Calculated properties

Ti$_3$FeIr$_2$ (101) (space group P4/mmm) (11.2 Å slab) was studied in HSE06, where its DOS within ~0.2 eV of E$_F$ equals 0.385 states/eV per atom.